bare amorphous InGaZnO4 substrate, surface In atom (bonded to 3 O, and to O of the adsorbate; 4.2 Å below the adsorbate-free surface's top heavy atom) beside adsorbed atomic O, surface coverage 0.86 nm⁻²
functional: r2SCAN+rVV10
remark: one small patch, and a learned potential made the glass; a bond of the surface opens
distance from In to its nearest bonded O neighbour: 2.01 angstrom
longest In–O bond length: 2.09 angstrom
In–O bond length to the adsorbate: 2.05 angstrom